Simulation summary

According to PBE0-D3(BJ) on r²SCAN+rVV10 geometries, the reaction Si-N + H2S → Si-SH + H-N of one molecule with one Si-N bond in hydrogenated amorphous silicon carbonitride (SiCN:H) with 39% H (modelled as Si36N22C28H54) (at one 1.79 Å bond picked for a low product, with the attacked Si bonded to 4 N, and the leaving N to 3 Si at angles of 112° and 127° to the bond) (remark: not checked against measurements; the glass is a bond-switching model) has an energy of the molecule beside the bond before it reacts (relative to the free gas and the empty glass) of -0.45 eV.
According to PBE0-D3(BJ) on r²SCAN+rVV10 geometries, the reaction Si-O + CH3OH → Si-OCH3 + H-O of one molecule with one Si-O bond in OSG (SiCOH) with two methyl groups per three Si atoms (modeled as Si27C18O45H54) (one bond selected for low ETS, r = 1.63 Å, CN(attacked Si) = 4 O, CN(leaving O) = 2 Si, θ(Si–O–Si) = 134°) (remark: not checked against measurements; the glass is a bond-switching model) has an energy of the molecule beside the bond before it reacts (relative to the free gas and the empty glass) of -0.49 eV.
According to r²SCAN+rVV10, the reaction Si-H + NH3 → Si-NH2 + H2 of one molecule with one Si-H bond in hydrogenated amorphous silicon carbide (SiC:H) with 42% H (modelled as Si40C44H60) (at one 1.49 Å bond picked as typical, with the attacked Si bonded to 2 H and 2 C, and the leaving H to 1 Si) (remark: not checked against measurements; the glass is a bond-switching model) has an energy of the molecule beside the bond before it reacts (relative to the free gas and the empty glass) of -0.09 eV.